First-principles data

1. AlFeHfPd (I4̄m2, No. 119), neutral Pd monovacancy, 32-atom cell: r²SCAN (remark: doubtful: the run may have ended in a false, metastable or unconverged electronic or spin state) spin polarisation near the Fermi level -2.69 %, net spin moment of the cell 1.35 μB, largest spin moment on one atom 2.704 μB
2. MnCo2Ge (Fm-3m), Al substituting for Mn, 1 in 8: optB86b-vdW (remark: doubtful: the average over energy may be far from the value at the Fermi level itself, and can even change the other way) spin polarisation near the Fermi level 53.60 %
3. Ni2AuCu (I-4m2), (100) surface, 5.5 Å film: HSE06 (remark: doubtful) spin polarisation near the Fermi level -1.83 %
4. Ba₃O₉Ru₂Zr (P6₃/mmc, No. 194), Mo atom occupying a Ru lattice site, 1 in 4: r2SCAN+rVV10 spin polarisation near the Fermi level -47.15 %, net spin moment of the cell 1.996 μB, largest spin moment on one atom 0.716 μB
5. HfMnSi (Pnma, No. 62), As atom occupying a Si lattice site, 12.5% As: PBEsol (remark: doubtful: the average over energy may be far from the value at the Fermi level itself, and can even change the other way) spin polarisation near the Fermi level 16.49 %
6. Co₂Ga₄Mn (P4/mmm, No. 123), neutral Ga monovacancy, 28-atom cell: r²SCAN (remark: doubtful: the run may have ended in a false, metastable or unconverged electronic or spin state) spin polarisation near the Fermi level -6.95 %, net spin moment of the cell 2.844 μB
7. HfCoNiGa (F-43m): PBEsol spin polarisation near the Fermi level -18.65 %
8. Ca₂CuFeO₃Se (P4/nmm, No. 129), (100) slab, 5.7 Å film: HSE06 (remark: doubtful) spin polarisation near the Fermi level -74.30 %